DFT results

We ran r²SCAN with semicore states on an O atom (bonded to 1 In and 2 Ga at 1.84 to 2.20 Å) in a-In-Ga-O (cation ratio In:Ga = 1:2) (no defects, quench #7) (remark: such values missed their lab check; a learned potential made the glass) and found that its ¹⁷O quadrupole coupling C_Q (eQV_zz/h) is -4.32 MHz. When an O atom (bonded to 1 In, 1 Ga and 1 Zn; 3.59 Å from the defect) at an O vacancy (charge 0; the missing O was bonded to 1 Ga and 3 Zn; nearest metals Zn at 1.6 Å, Ga at 1.7 Å, Zn at 2.3 Å, Zn at 2.5 Å and In at 3.2 Å) in amorphous oxide with a metal composition of In:Ga:Zn = 3:2:1 is calculated with LAK on r²SCAN geometries (remark: such values missed their lab check; a learned potential made the glass), the ¹⁷O quadrupole coupling C_Q (eQV_zz/h) is 4.93 MHz. When an O atom (bonded to 3 Ga; 2.72 Å from the defect) at an O vacancy (charge +2; the missing O was bonded to 3 Ga; nearest metals Ga at 2.0 Å, Ga at 2.2 Å, Ga at 2.6 Å, Ga at 3.1 Å and Ga at 3.4 Å) in non-crystalline Ga2O3 is calculated with HSE06 on r²SCAN geometries (remark: such values missed their lab check; a learned potential made the glass), the ¹⁷O quadrupole coupling C_Q (eQV_zz/h) is 7.10 MHz. When an O atom (neighbours Zn at 1.90 Å (which has 4 O), In at 2.07 Å (5 O), In at 2.11 Å (5 O); 2.89 Å from the defect) at an O vacancy (charge +2; the missing O was bonded to 3 In and 1 Zn; nearest metals Zn at 2.1 Å, In at 2.5 Å, In at 2.6 Å, In at 2.8 Å and Zn at 3.1 Å) in amorphous In-Ga-Zn oxide (In:Ga:Zn = 5:1:3) is calculated with r2SCAN (remark: such values missed their lab check; a learned potential made the glass; includes a lasting rearrangement of the glass), the ¹⁷O quadrupole coupling C_Q (eQV_zz/h) is 4.54 MHz and the asymmetry parameter of the nuclear quadrupole interaction is 0.34. When an O atom (bonded to 4 Zn; 3.07 Å from the defect) (the lower in coupling of 2 such) at interstitial H (charge -1; as H on metal; nearest metals Zn at 1.6 Å, Zn at 1.7 Å, Zn at 2.8 Å, Zn at 3.1 Å and Zn at 3.2 Å) in a-Ga-Zn-O (cation ratio Ga:Zn = 1:5) is calculated with LAK on r²SCAN geometries (remark: such values missed their lab check; a learned potential made the glass; usually not the lowest form at this charge; includes a lasting rearrangement of the glass), the ¹⁷O quadrupole coupling C_Q (eQV_zz/h) is -1.62 MHz. When an O atom (bonded to 4 Zn; 2.96 Å from the defect) at an O vacancy holding one H (charge -1; as H on metal; the missing O was bonded to 1 Ga and 3 Zn; nearest metals Ga at 1.7 Å, Zn at 1.9 Å, Zn at 2.1 Å, Zn at 2.3 Å and Ga at 3.5 Å) in a-Ga-Zn-O (cation ratio Ga:Zn = 1:2) is calculated with LAK on r²SCAN geometries (remark: such values missed their lab check; a learned potential made the glass; metals trap two of the electrons, and in HSE06 such forms are almost never as stable as charge +1), the ¹⁷O quadrupole coupling C_Q (eQV_zz/h) is -1.05 MHz. When an O atom (bonded to 3 In and 1 Zn; 2.43 Å from the defect) at an O vacancy holding two H (charge +2; as one H on metal and a hydroxyl; the missing O was bonded to 3 In; nearest metals In at 2.0 Å, In at 2.3 Å, In at 2.7 Å, Zn at 2.8 Å and In at 3.5 Å) in a-In-Zn-O (cation ratio In:Zn = 5:1) is calculated with r2SCAN (remark: such values missed their lab check; a learned potential made the glass), the ¹⁷O quadrupole coupling C_Q (eQV_zz/h) is 2.62 MHz and the asymmetry parameter of the nuclear quadrupole interaction is 0.22. When an O atom (bonded to 1 In, 1 Ga and 1 Zn; 2.68 Å from the defect) at an O vacancy (charge +2; the missing O was bonded to 1 Ga and 3 Zn; nearest metals Zn at 2.0 Å, Zn at 2.5 Å, Zn at 2.8 Å, Zn at 2.8 Å and Ga at 3.0 Å) in amorphous oxide with a metal composition of In:Ga:Zn = 1:3:6 is calculated with HSE06 on r²SCAN geometries (remark: such values missed their lab check; a learned potential made the glass; includes a lasting rearrangement of the glass), the ¹⁷O quadrupole coupling C_Q (eQV_zz/h) is 6.49 MHz.